compound & symmetry & method & result \\
\hline
Li$_2$Mg$_5$Ge$_3$ & P3m1 & r²SCAN & bulk modulus 51 GPa \\
GeP & Cmmm & r²SCAN+D4 & magnetic moment 0.00 μB/atom \\
Na$_2$NiBr$_4$ & Cmmm & r²SCAN+rVV10 & formation energy -1.28 eV/atom \\
ThMnAl & Amm2 & r²SCAN & formation energy -0.27 eV/atom \\